Calculated properties

| crystal | symmetry | functional | magnetic moment per atom [μB per atom] |
|---|---|---|---|
| C12H16N3O2 | C2/c | r2SCAN+rVV10 | 0.03 |
| NiCr3O6 | R3 | r2SCAN+U | 0.00 |
| Tl3Y3NpS8 | R-3m | r2SCAN+rVV10 | 0.00 |
| CrPd6Sn | P4/mmm | r2SCAN meta-GGA | 0.00 |